Calculated properties

Task: estimate the MACE-MPA-0 (machine-learned potential) result for trigonal Be5Cd3S4Se4 in P3m1.
Answer: shear modulus (Hill average) 17.75 GPa, Young's modulus (Hill average) 48.78 GPa, elastic constant C11 90.68 GPa, elastic constant C12 41.94 GPa, elastic constant C13 45.76 GPa and elastic constant C33 150.1 GPa

Q: What does PET-OMat-S (machine-learned potential) give for PbSi7C2 in Cm?
A: The bulk modulus is 97 GPa.

Task: estimate the hybrid DFT (HSE06) result for tetragonal Na2Cs3Cl3IBr in I-4m2 (at the lattice parameters of Cs3Ag2Cl3IBr).
Answer: calculated band gap 4.31 eV

Q: What does vdW-DF-C09 give for PdSnF6 in R-3m?
A: The volume is 12.9 Å³ per atom.

Task: estimate the MACE-MPA-0+D3(BJ) (machine-learned potential) result for monoclinic In2Se5 in Cc.
Answer: shear modulus (Hill average) 9.33 GPa, Young's modulus (Hill average) 24.47 GPa, Poisson's ratio (Hill average) 0.311, longitudinal speed of sound in a polycrystal 2.529 km/s, transverse speed of sound in a polycrystal 1.325 km/s and elastic Debye temperature 145.5 K

Task: estimate the hybrid DFT (HSE06) result for Ba2TeSe2 in I4/mmm.
Answer: calculated band gap 1.97 eV

Q: What does DFT (r2SCAN) give for orthorhombic YF3 in Pmmn (remark: doubtful)?
A: The hole mass (harmonic mean over directions) is 1.815 m_e.

Q: What does DFT (r2SCAN) give for Rb3SiTe3 in C2/m?
A: The hole mass (harmonic mean over directions) is 0.961 m_e, the shear modulus (Hill average) is 8.72 GPa, the Young's modulus (Hill average) is 21.80 GPa, the Poisson's ratio (Hill average) is 0.251 and the longitudinal speed of sound in a polycrystal is 2.626 km/s.

Q: What does DFT (PBEsol) give for tetragonal GaPd2Fe in P4/mmm?
A: The density is 10.21 g/cm³, the mean distance to the nearest neighbour is 2.667 Å, the lattice constant a is 3.873 Å, the lattice constant c is 3.668 Å and the mean distance from the Pd site to its 12 nearest neighbours is 2.691 Å.

Task: estimate the DFT (r2SCAN) result for tetragonal Al5Co4Ru in P4/mmm.
Answer: density of states within about 0.2 eV of the Fermi level 0.302 states/eV per atom, shear modulus (Hill average) 135.9 GPa, Young's modulus (Hill average) 332.6 GPa, elastic constant C11 348.0 GPa, elastic constant C12 122.3 GPa and elastic constant C13 126.1 GPa

Task: estimate the hybrid DFT (HSE06) result for rhombohedral CuCsF6 in R-3.
Answer: bulk modulus 10 GPa

Q: What does PBEsol+D3(BJ) give for monoclinic SnCaK2O4 in P2/m (remark: doubtful: it includes the strain energy of another functional's geometry)?
A: The formation energy is -2.14 eV per atom.